{"formula": "(11-20)-oriented α-AlF3", "case": "ligand transfer F* + HCl → Cl* + HF, which hands Cl to a top Al atom (originally bonded to 5 F), simulation cell with a 1.39 nm² cross-section parallel to the surface", "xc": "r2SCAN+rVV10", "ZPE correction to E_a (from the adsorbed state) [eV]": -0.06, "ZPE correction to the transition-state energy (vs. separated reactants) [eV]": 0.01, "zero-point correction to the adsorption energy before reaction [eV]": 0.06, "zero-point vibrational energy correction to the overall reaction energy, separated reactants to separated products [eV]": 0.04}
{"formula": "Si3H8* → SiH3SiHSiH3* + H* on Si-terminated C54-TiSi2(111) (8.8 preadsorbed Si/nm²)", "case": "1.36 nm² of surface per periodic cell", "xc": "rev-vdW-DF2", "remark": "this method missed its lab check on clean surfaces' barriers", "intrinsic activation energy of the surface step, from the adsorbed reactant [eV]": 0.80, "reverse barrier referenced to the products adsorbed separately [eV]": 1.51, "E_a,app (from the gas-phase reactant) [eV]": 0.29}
{"formula": "the first intermediate in the aqueous cleavage of the Si-O bond of Si(OH)F2-OH by H3PO4", "case": "3 further explicit waters, etchant at 1 mol/L, associative path; at this point: adduct", "xc": "ωB97M-V/SMD//B3LYP-D4", "WBI(Si–O_leaving)": 0.69, "IAO-derived charge of the silicon center [e]": 1.98, "intrinsic atomic orbital (IAO) charge of the departing oxygen [e]": -0.88}
{"formula": "β-Si3N4(0001) (NH2: 6.0 nm⁻², NH: 6.0 nm⁻²)", "case": "band of the antisymmetric N-H stretch of weakly hydrogen-bonded NH2 bonded to Hf and Si (one mode per cell) at the reacting site after the step N-HfCl3* + NH3 → N-HfCl2(NH2)* + HCl (earlier: HfCl4 binds at N-H and loses Cl as HCl), cell covering 1.5 square nanometres", "xc": "GGA-PBEsol", "remark": "the product may have lower forms", "mean length of the bonds involved in the stretch [Å]": 1.023}
{"formula": "gas-phase reaction SiMe3(nBu) → SiHMe3 + C4H8", "case": "C4H8: 1-butene", "xc": "transition-state theory on CCSD(T)//PBE0-D3(BJ)", "remark": "not checked against measurements", "log10 k∞ (s⁻¹) at 200 °C": -26.8, "log10 k∞ (s⁻¹) at 300 °C": -19.7, "log10 k∞ (s⁻¹) at 400 °C": -14.7}
{"formula": "an O vacancy with added N near the interface of amorphous SiO2 on amorphous InGaZnO4", "case": "1.2 Å into the amorphous InGaZnO4 from interface 2", "xc": "r²SCAN", "remark": "one site in one model; not checked against measurements", "nitrogen binding energy (positive when bound, relative to the free atom) for a charge-conserving reaction at q = 0 [eV]": 3.86, "N binding energy with E_F at the conduction band edge of a-InGaZnO4 (free-atom reference, positive = bound) [eV]": 4.88}
{"formula": "aqueous [Ti(C2H4NO2)2(OH)2]", "case": "distorted octahedral, singlet, ligand bound by 2 amine N and 2 carboxyl O; ligand, in any protonation state: glycinate", "xc": "ωB97M-V/SMD//B3LYP-D4 with no outer waters", "highest occupied MO energy [eV]": -10.372, "LUMO eigenvalue (state may have diffuse character) [eV]": 0.350, "solvation free energy (continuum model) [kJ/mol]": -193.0, "dipole moment [D]": 19.17}
{"formula": "wurtzite-type GaN with scandium on 16.7% of the cation sites, segregated to every second (0001) plane", "case": "no external stress, supercell composition Ga40Sc8N48", "xc": "GGA-PBEsol", "unit-cell parameter a [Å]": 3.237, "c-axis lattice parameter [Å]": 5.211}
{"formula": "pristine Ru(0001)", "case": "reaction Ru(EtCp)2 → C14H17Ru* + H* (by C-H scission; Ru(EtCp)2 = bis(ethylcyclopentadienyl)ruthenium) at a full inhibitor layer of benzotriazole (bound by benzotriazole → C6H5N3*; 1.9 per nm²), cell footprint 1.57 nm²", "xc": "r2SCAN+rVV10", "TS bond length of the reacting C–H pair [Å]": 1.54, "TS bond length of the reacting H–Ru pair [Å]": 1.67, "TS bond length of the reacting C–Ru pair [Å]": 2.12}
{"formula": "NaTl-type LiCd", "xc": "RPBE + Boltzmann transport with electron-phonon scattering", "remark": "the same calculation in r2SCAN missed its lab check on Hall coefficients for a constant mean free path", "normal Hall coefficient at 295 K (low field, negative for n-type conduction) [×10⁻¹⁰ m³/C]": 1.54, "phonon-limited Hall mobility μ_H at 295 K [cm²/Vs]": 14}
{"formula": "polar orthorhombic (Pca21) Hf0.5Zr0.5O2 with Sc on 6.25% of the cation sites and compensating vacancies on 1.56% of the O sites", "case": "(111) film at -1% biaxial strain, one quasi-random Hf15Zr15Sc2O63 cell, uniform polarization reversal with oxygen crossing the cation planes, through Pbcm", "xc": "DFT-LDA", "remark": "the same calculation in r2SCAN+rVV10 missed its lab check; real films switch at far lower fields", "intrinsic switching field from the maximum slope of the energy path, forward [MV/cm]": 18.0, "intrinsic switching field from the maximum slope of the energy path, backward [MV/cm]": 17.9}
{"formula": "SF6 on chlorinated rutile TiO2(110) (2.6 terminal Cl and 2.6 bridging Cl per nm²)", "case": "molecular adsorption, coverage 0.87 nm⁻²", "xc": "r2SCAN+rVV10", "shortest F-Ti bond length between adsorbate and surface [Å]": 2.60, "maximum change in S–F bond length upon adsorption [Å]": 0.039}
{"formula": "pristine W(110)", "case": "reaction HfCp(NMe2)3 → Hf(C5H5)(NMe2)2* + NMe2* (HfCp(NMe2)3 = (cyclopentadienyl)tris(dimethylamido)hafnium) at a full inhibitor layer of pyrrole (bound by pyrrole → C4H4N* + ½ H2; 4.7 per nm²), cell footprint 1.48 nm²", "xc": "optB88-vdW//r2SCAN+rVV10", "remark": "not checked against measurements; a structure isn't fully relaxed; from a constrained structure, not a true saddle", "TS energy relative to separated reactants [eV]": 4.03, "surface reaction barrier starting from the adsorbed state [eV]": 5.29, "inhibitor-induced shift in transition-state energy (inhibited minus uninhibited surface, each at its best site) [eV]": 6.26}
{"formula": "aluminum nitride (AlN)", "case": "C at the N position, neutral charge state with 1 unpaired electron", "xc": "PBEsol (partly with r2SCAN force constants) + T-matrix", "remark": "not checked against measurements; leaves out scattering by the defect's spin or reorientation; from a small supercell, whose images affect the defect strongly; rough, as a distortion around the defect is nearly unstable; the force constants are rough; sensitive to a small gap between the defect's levels", "resonant frequency of phonon–defect scattering [THz]": 1.5}
{"formula": "zinc telluride (ZnTe)", "case": "interstitial Ta", "xc": "r2SCAN+rVV10", "remark": "the spin is unsure; a lower state may be missing", "unpaired electron number in the q = +2 state": 3, "unpaired electron number in the q = +1 state": 2, "unpaired electron number in the q = 0 state": 1, "unpaired electron number in the q = -1 state": 0.0, "Ta local moment for q = +2 (PAW sphere) [Bohr magnetons]": 1.65, "Ta local moment for q = +1 (PAW sphere) [Bohr magnetons]": 1.10}
{"formula": "monoclinic HfO2", "sg": "P21/c", "case": "Ir on Hf's site, net spin 1 μB at charge 0 and 0 μB at charge -1", "xc": "DD-r2SCAN", "remark": "the host also self-traps holes; from an extrapolated curve; such barriers missed their lab check, and real ones can be far lower", "hole capture barrier E_b (classical, CCD, initial charge state q = -1) [eV]": 1.45}
{"formula": "MoO2Cl2* dissociation to MoOCl2* + O* on NH/Mo(110) with 7.1 NH species/nm²", "case": "1.12 nm² of surface per periodic cell", "xc": "rev-vdW-DF2", "remark": "this method missed its lab check on clean surfaces' barriers; the layer rearranges into a higher form than its reference, and a lower one may exist; an adsorbed state may be short-lived; it may split as it lands; the layer has a lower arrangement that the search missed; the search may have missed a lower arrangement of the layer", "intrinsic activation energy of the surface step, from the adsorbed reactant [eV]": 0.48}
{"formula": "F⁻ production by DEA to gas-phase TaFCl with TaCl as the neutral fragment", "xc": "ωB97M-V//ωB97X-D3(BJ)", "remark": "not checked against measurements; includes a large, rough spin-orbit shift; a ground state's spin is unsure", "reaction threshold energy from thermochemistry at 0 K [eV]": 3.11}
{"formula": "unimolecular gas-phase decomposition of Pd(PF3) to Pd + PF3", "xc": "CCSD(T)//ωB97X-D3(BJ)", "remark": "not checked against measurements", "ΔE_diss(0 K) [eV]": 2.07}
{"formula": "initially bare Si(100), with buckled dimers (p(2×2)), after adsorbing 16.9 F per nm²", "case": "removal of one surface atom as SiF2(g), 1.18 nm² cell", "xc": "HSE06//r2SCAN+rVV10", "remark": "not checked against measurements; a rebuilt layer, which a real surface needn't reach; an upper bound", "removal energy at the easiest site found, with any ligands taken from the surface [eV]": 1.40}
{"formula": "KNbO3 perovskite", "case": "biaxially strained (001) film, ε = +1%, Amm2 structure, pseudocubic axes a_pc ≤ b_pc", "xc": "GGA-PBEsol", "remark": "the same calculation in PBEsol on the r2SCAN+rVV10 structure missed its lab check", "optical dielectric constant ε_opt (E ∥ a)": 5.22, "ε^∞_bb": 5.22, "high-frequency relative permittivity parallel to the c axis": 5.93}
{"formula": "gas-phase dissociation SbH2(NMe2)⁺ → SbH2 + NMe2⁺", "xc": "ωB97M-V//ωB97X-D3(BJ)", "remark": "not checked against measurements; a ground state's spin is unsure; the ion is taken intact, though it has a lower isomer", "0 K dissociation energy [eV]": 3.24}
{"formula": "Al(C2H5)3 adsorbed on Al/Sc-terminated Al3Sc(111) precovered with 16.4 Al per nm²", "case": "1.16 nm² cell", "xc": "RPBE//rev-vdW-DF2", "remark": "the same calculation in rev-vdW-DF2 missed its lab check on clean surfaces; the surface itself rearranges; an adsorbed state may be short-lived", "adsorption energy E_ads (negative = bound) [eV]": -0.36, "change in adsorption energy relative to the clean surface (positive = weaker binding) [eV]": -0.31}
{"formula": "H⁻ production by DEA to gas-phase PHF2 with PF2 as the neutral fragment", "xc": "PBE0-D3(BJ)//ωB97X-D3(BJ)", "remark": "not checked against measurements", "reaction threshold energy from thermochemistry at 0 K [eV]": 2.41}
{"formula": "sapphire (Al2O3)", "case": "O interstitial complexed with Cl at the O position, defect charge of -1", "xc": "r²SCAN", "remark": "such values missed their lab check, which had only other elements", "Al 2p binding energy shift relative to defect-free bulk in the initial-state approximation (single atom 4.2 Å from the defect centre) [eV]": -0.26, "Al 2p binding energy shift relative to defect-free bulk in the initial-state approximation (single atom 4.8 Å from the defect centre) [eV]": -0.13, "Al 2p binding energy shift relative to defect-free bulk in the initial-state approximation (single atom 5.7 Å from the defect centre) [eV]": -0.05}
{"formula": "5-layer stack of BN in Ab Bc Cb Ac Ca stacking", "case": "stacking order: bottom → top, anions: uppercase", "xc": "r2SCAN+rVV10", "a (constrained to the monolayer lattice constant a_ML) [Å]": 2.498}
{"formula": "SF4 on an otherwise clean Cu(111) surface", "case": "molecular adsorption, coverage 1.14 nm⁻²", "xc": "r2SCAN+rVV10", "shortest S-Cu bond length between adsorbate and surface [Å]": 2.29, "maximum change in S–F bond length upon adsorption [Å]": 0.031}
{"formula": "N_O in amorphous In-Ga-Zn-O (In:Ga:Zn = 3:1:2)", "case": "where the host O had one 1.80 Å bond to Ga and two bonds to In of 2.07 and 2.24 Å", "xc": "HSE06 (relaxed in HSE06)", "remark": "a learned potential made the glass; not checked against measurements, and a related check on crystals missed; one site in one model", "E_c − ε(+1/0) [eV]": 0.14, "E_c − ε(0/−1) [eV]": 0.55, "ε(+1/−1) − E_v [eV]": 1.94, "ε(+1/0) − E_v [eV]": 2.15, "ε(0/−1) − E_v [eV]": 1.73}
{"formula": "reaction CH* → C* + H* on Ni/Si-terminated NiSi(010) (axes b < a < c)", "xc": "rev-vdW-DF2", "length of the breaking C-H bond in the transition state [Å]": 1.78, "ν_imag of the transition state (magnitude, slab frozen) [1/cm]": 884, "total net Bader charge of the adsorbed species in the TS geometry [e]": -1.84, "change in forward activation energy on including zero-point energy [eV]": -0.12}
{"formula": "gas-phase reaction IrCl3 → IrCl2 + Cl", "xc": "PBE0-D3(BJ)", "remark": "not checked against measurements; spin-orbit coupling is treated only roughly", "bond dissociation energy at 298 K (as an enthalpy) [kJ/mol]": 249.5, "reaction entropy at 298 K and 1 bar [J/(mol K)]": 103}
{"formula": "isolated Sb⁰–Pt⁰ atom pair", "case": "lowest-lying state found, central collision (b = 0), energy in the centre-of-mass frame", "xc": "scalar-relativistic CCSD(T)", "remark": "not checked against measurements; lacks spin-orbit coupling, which matters here", "r_min(E = 1 eV) [Å]": 1.905, "r_min(E = 3 eV) [Å]": 1.844, "r_min(E = 10 eV) [Å]": 1.706, "r_min(E = 30 eV) [Å]": 1.519, "r_min(E = 100 eV) [Å]": 1.266}
{"formula": "gas-phase dissociative electron attachment e⁻ + Hthd → (CH3)3CC(OH)CHCO + tBu⁻", "case": "parent molecule: 2,2,6,6-tetramethyl-3,5-heptanedione (enol)", "xc": "PBE0-D3(BJ)//ωB97X-D3(BJ)", "remark": "not checked against measurements", "reaction threshold energy from thermochemistry at 0 K [eV]": 3.65}